First-principles data

| Compound | Space group | Method | Result |
|---|---|---|---|
| Sc3Cu2In | P4/mmm | r²SCAN | electrons per atom (filled shells, In 5p) 2.6; band centre from the Fermi level (filled shells, In 5p) -2.60 eV |
| U2Ta6O19 | Cmcm | r2SCAN+U | electrons per atom (filled shells, U 6d) 1.3; band centre from the valence band top (filled shells, U 6d) -5.16 eV; electrons per atom (filled shells, U 5f) 2.7; band centre from the valence band top (filled shells, U 5f) -1.06 eV; electrons per atom (filled shells, Ta 5d) 2.3; band centre from the valence band top (filled shells, Ta 5d) -5.88 eV |
| ScZr3C2 | P-3m1 | r²SCAN | electrons per atom (filled shells, Sc 3d) 1.7; band centre from the Fermi level (filled shells, Sc 3d) -1.72 eV; electrons per atom (filled shells, Zr 4d) 2.9; band centre from the Fermi level (filled shells, Zr 4d) -2.03 eV; electrons per atom (filled shells, C 2p) 3.3; band centre from the Fermi level (filled shells, C 2p) -2.98 eV |
| Ca2BiMnO6 | Cmc21 | r2SCAN+U | electrons per atom (filled shells, Bi 6s) 1.7; band centre from the valence band top (filled shells, Bi 6s) -8.21 eV; electrons per atom (filled shells, Bi 6p) 1.4; band centre from the valence band top (filled shells, Bi 6p) -3.45 eV; electrons per atom (filled shells, Mn 3d) 4.8; band centre from the valence band top (filled shells, Mn 3d) -4.52 eV |
| Pt5Cu3 | R-3m | r²SCAN | electrons per atom (filled shells, Pt 5d) 9.0; band centre from the Fermi level (filled shells, Pt 5d) -3.45 eV; electrons per atom (filled shells, Cu 3d) 9.8; band centre from the Fermi level (filled shells, Cu 3d) -2.24 eV |
| Au5As | Amm2 | r²SCAN | electrons per atom (filled shells, Au 5d) 9.7; band centre from the Fermi level (filled shells, Au 5d) -4.34 eV; electrons per atom (filled shells, As 4s) 1.9; band centre from the Fermi level (filled shells, As 4s) -10.79 eV; electrons per atom (filled shells, As 4p) 3.4; band centre from the Fermi level (filled shells, As 4p) -4.19 eV |
| C10H12S4 | P-1 | r2SCAN+rVV10 | electrons per atom (filled shells, C 2p) 3.1; electrons per atom (filled shells, H 1s) 0.6; band centre from the valence band top (filled shells, H 1s) -6.27 eV; electrons per atom (filled shells, S 3p) 3.9; band centre from the valence band top (filled shells, S 3p) -5.17 eV |
| C16H10O6 | P21/c | r2SCAN+rVV10 | electrons per atom (filled shells, C 2p) 2.6; band centre from the valence band top (filled shells, C 2p) -4.36 eV; electrons per atom (filled shells, H 1s) 0.6; band centre from the valence band top (filled shells, H 1s) -5.27 eV; electrons per atom (filled shells, O 2p) 4.6; band centre from the valence band top (filled shells, O 2p) -3.58 eV |
| Zr3Zn3Ga | Imm2 | r²SCAN | electrons per atom (filled shells, Zr 4d) 3.3; band centre from the Fermi level (filled shells, Zr 4d) -1.50 eV; electrons per atom (filled shells, Zn 3d) 9.9; band centre from the Fermi level (filled shells, Zn 3d) -7.22 eV; electrons per atom (filled shells, Ga 4s) 1.3; band centre from the Fermi level (filled shells, Ga 4s) -6.86 eV |
| ScPtGaSi | C2/m | r²SCAN | electrons per atom (filled shells, Sc 3d) 1.9; band centre from the Fermi level (filled shells, Sc 3d) -2.76 eV; electrons per atom (filled shells, Pt 5d) 8.9; band centre from the Fermi level (filled shells, Pt 5d) -4.84 eV; electrons per atom (filled shells, Ga 4s) 1.1; band centre from the Fermi level (filled shells, Ga 4s) -7.74 eV |
| Zr3NiIr2ZnIn2 | Amm2 | r²SCAN | electrons per atom (filled shells, Zn 3d) 9.9; band centre from the Fermi level (filled shells, Zn 3d) -7.12 eV; electrons per atom (filled shells, In 5s) 1.1; band centre from the Fermi level (filled shells, In 5s) -6.24 eV; electrons per atom (filled shells, In 5p) 2.4; band centre from the Fermi level (filled shells, In 5p) -3.06 eV |
| Zr4CuZn | I422 | r²SCAN | electrons per atom (filled shells, Zr 4d) 3.2; band centre from the Fermi level (filled shells, Zr 4d) -1.25 eV; electrons per atom (filled shells, Cu 3d) 9.7; band centre from the Fermi level (filled shells, Cu 3d) -3.40 eV; electrons per atom (filled shells, Zn 3d) 9.9; band centre from the Fermi level (filled shells, Zn 3d) -7.24 eV |
| Ra2UZrO6 | Fm-3m | r2SCAN+U | electrons per atom (filled shells, U 6d) 1.5; band centre from the valence band top (filled shells, U 6d) -5.09 eV; electrons per atom (filled shells, U 5f) 2.8; band centre from the valence band top (filled shells, U 5f) -1.46 eV; electrons per atom (filled shells, Zr 4d) 1.8; band centre from the valence band top (filled shells, Zr 4d) -5.26 eV |
| PdSbTe4 | P2/m | r2SCAN+rVV10 | electrons per atom (filled shells, Pd 4d) 9.2; band centre from the Fermi level (filled shells, Pd 4d) -3.69 eV; electrons per atom (filled shells, Sb 5s) 1.8; band centre from the Fermi level (filled shells, Sb 5s) -9.40 eV; electrons per atom (filled shells, Sb 5p) 2.9; electrons per atom (filled shells, Te 5s) 1.9 |
| K3MgCd2Cl9 | P-3m1 | r2SCAN+rVV10 | electrons per atom (filled shells, K 3p) 6.0; band centre from the valence band top (filled shells, K 3p) -11.71 eV; electrons per atom (filled shells, Cd 4d) 10; band centre from the valence band top (filled shells, Cd 4d) -6.55 eV; electrons per atom (filled shells, Cl 3p) 5.7; band centre from the valence band top (filled shells, Cl 3p) -1.23 eV |
| CaAg2 | Cmcm | r²SCAN | electrons per atom (filled shells, Ag 4d) 9.9; band centre from the Fermi level (filled shells, Ag 4d) -4.95 eV |